DFT results

MACE-MPA-0 (machine-learned potential) gives WMoN2 (P-3m1) a K_0 of 451 GPa.
DFT-LDA gives B2PAs (P-4m2) a K_0 of 154 GPa.
PET-OMat-S (machine-learned potential) predicts that W2NbCrN4 (P3m1) has a K_0 of 305 GPa.
PET-OMat-S (machine-learned potential) gives Ta4WCN4 (P3m1) a K_0 of 333 GPa.
PET-OMat-S (machine-learned potential) predicts that CSi5 (P3m1) has a K_0 of 99 GPa.
DFT (PBEsol) gives InMnF3 (R3m) a K_0 of 63 GPa.
MACE-MPA-0 (machine-learned potential) gives gallium(III) nitride (GaN) a K_0 of 155 GPa. Experimentally, it has a bulk modulus of 203 GPa (wurtzite).
DFT (PBEsol) predicts that CuCoAl (Pmmm) has a K_0 of 137 GPa.
MACE-MPA-0 (machine-learned potential) gives Cd5Zn5S2Te8 (Cm) a K_0 of 41 GPa.
DFT (PBE) predicts that body-centered cubic elemental sodium has a K_0 of 8 GPa. As measured, it has a bulk modulus of 6.967 GPa (bcc, 298 K, annealed).
PET-OMAD-S (machine-learned potential) predicts that Li4SnO4 (I4/m) has a K_0 of 62 GPa.
GFN1-xTB (tight binding) gives zinc-blende SnGe a K_0 of 65 GPa.